DFT results

Compound  Symmetry  System  Functional  Remark  Energy of formation [eV]
Bi<sub>5</sub>Ba<sub>8</sub>Se  I-4  neutral V<sub>Ba</sub> center (9-fold site), 28-atom cell, from the pure elements  optB88-vdW  doubtful: it includes the strain energy of another functional's geometry  3.07
Rh<sub>2</sub>PtCdO<sub>6</sub>  Cmmm  neutral Pt<sub>Rh</sub> center, 30-atom cell, from the pure elements  OFR2  doubtful: it includes the strain energy of another functional's geometry  0.61
In<sub>5</sub>MgSe<sub>8</sub>  I-4m2  neutral V<sub>In</sub> center (4-fold site), 28-atom cell, from the pure elements  r2SCAN+SOC  doubtful: it includes the strain energy of another functional's geometry  1.07
Al<sub>2</sub>PdPtZr<sub>2</sub>  P-6m2  neutral V<sub>Pt</sub> center, 36-atom cell, from the pure elements  DFT-LDA  doubtful: it includes the strain energy of another functional's geometry  3.38
ordered ZnSe<sub>0.75</sub>Te<sub>0.25</sub>  Pmm2  neutral H<sub>i</sub> center, 32-atom cell, from the pure elements  MACE-MPA-0+D3(BJ) (machine-learned potential)  -  0.91
CrTi2ZrN4  I4/mmm  neutral Ti vacancy, 32-atom cell, from the pure elements  DFT (PBEsol)  -  3.48
Ge<sub>2</sub>OF<sub>4</sub>  Cc  neutral V<sub>F</sub> center (site 4 of 4), 28-atom cell, from the pure elements  DFT-LDA  doubtful: it includes the strain energy of another functional's geometry  4.28
Ac2CoCuO6  No. 12  neutral vacant O site (VO) (site 1 of 2), 40-atom supercell, elemental reference states  DFT (PBEsol)  -  1.95